With vdW-DF2, we obtain for P replacing B (3-fold site) in UNiB4 (space group I4/mmm) (1 out of 32) (remark: doubtful: it includes the strain energy of another functional's geometry) a substitution energy of 1.1 eV.
With HSE12+SOC, we obtain for the (0001) facet of Rh3Al4 (space group R-3m) (t_film = 6.7 Å) a computed band gap of 0.0 eV.
Calculations on Mg2Cu3Ga (space group P6_3/mmc) with SevenNet-l3i5 (machine-learned potential) yield a volume of 15 Å³/atom.
With GGA-PBEsol, we obtain for Ag replacing Cu (site 2 of 2) in Cu3TaSe2Te2 (space group Cmm2) (1 out of 12) a substitution energy of 0.2 eV.
Calculations on the (100) facet of ruthenium diboride (space group Pmmn) (t_film = 14.3 Å) with HSE yield a work function of 5.1 eV.
With HSE, we obtain for In replacing Sc (next to 3 Sb, 2 Sc and 3 Te) in Sc10Sb3Te3 (space group P-62m) (1 out of 20) a substitution energy of 1.6 eV.
With PBEsol+DMFT, we obtain for VSnS4 (space group P21/c) a largest lasting moment of a d shell in the paramagnet of 1.378 μB, a largest instantaneous moment of a d shell of 2.178 μB and a mass enhancement of the quasiparticles of 3.038.
With r2SCAN+SOC, we obtain for Sr replacing La (next to 8 Ag and 6 La) in La5Ag3 (space group P4/mmm) (1 out of 20) a density of states within about 0.4 eV of the Fermi level of 1.099 states/eV per atom.
With r²SCAN, we obtain for a neutral Ga-site vacancy (site 2 of 6) in Ga6PSb5 (space group Pm) (24 atoms/cell) a density of states within about 0.4 eV of the Fermi level of 0.311 states/eV per atom.
Calculations on the (010) facet of WAlO4 (space group P2_1/c) (t_film = 6.8 Å) with HSE (remark: doubtful: it includes the strain energy of another functional's geometry) yield a surface energy of 1.0 J/m2.
With ωB97X, we obtain for S replacing O (site 2 of 2) in orthorhombic strontium zirconium trioxide (space group Pnma) (1 out of 24) a computed widest gap near the Fermi level of 9.645 eV and a computed gap between filled and empty levels of 9.645 eV.
With PET-OMat-S+D3(BJ) (machine-learned potential), we obtain for Ac4Se2TeSH4 (space group C2/m) a formation energy of -1.5 eV/atom.
With GGA-PBEsol, we obtain for a neutral Y vacancy in Ba2YAuO6 (space group Fm-3m) (40-atom cell) a net spin moment of the cell of 3 μB and a largest spin moment on one atom of 0.300 μB.
With r²SCAN, we obtain for Ba3Ga4Si2 (space group C2/m) a shortest distance between two atoms of 2.473 Å.
With HSE, we obtain for Cu substituting for Co (8-fold site) in Fe2Co3 (space group I4/mmm) (1 in 15) (remark: doubtful: it includes the strain energy of another functional's geometry) a substitution energy of 1.3 eV.
Calculations on the (11-20) facet of CsCrTe2 (space group R-3m) (t_film = 8.3 Å) with HSEsol yield a largest spin moment on one atom of 3.602 μB.
With GGA-PBEsol, we obtain for the (11-20) surface of Ge3Si2C (space group P3m1) (7.4 Å film) a surface energy of 1.0 J/m2.
Calculations on Bi6SeS5Te3 (space group Cm) with HSE06+D3 yield a computed band gap of 1.8 eV.
Calculations on Cl replacing O in Bi3Se3O (space group P6_3/m) (1 out of 4) with HSE (remark: doubtful) yield a substitution energy of 1.3 eV.
Calculations on a slab cut parallel to the (100) plane of Ti2MoAl3 (film thickness ~8 Å, plane indexed on the ordered lattice, Si replacing the outermost Al atoms) with GGA-PBEsol yield a density of states within about 0.2 eV of the Fermi level of 0.653 states/eV per atom.
Calculations on the (001) surface of Ba2IrO4 (space group I4/mmm) (19.8 Å film) with r2SCAN+rVV10 (remark: doubtful: it includes the strain energy of another functional's geometry) yield a surface energy of 0.7 J/m2.
Calculations on a neutral Sb antisite on the As site (site 3 of 4) in Al3As2Sb (space group Pm) (48 atoms/cell) with HSE yield a computed widest gap near the Fermi level of 1.530 eV and a computed gap between filled and empty levels of 1.530 eV.
With HSE, we obtain for the (110) facet of AuCuSi (space group F-43m) (t_film = 10.1 Å) (remark: doubtful: it includes the strain energy of another functional's geometry) a surface energy of 0.9 J/m2.
Calculations on a neutral Pd-site vacancy in Pd4Ag3Te (space group I4/mmm) (32-site supercell, all Δμ = 0 relative to the elemental phases) with GGA-PBEsol yield a formation energy of 0.7 eV.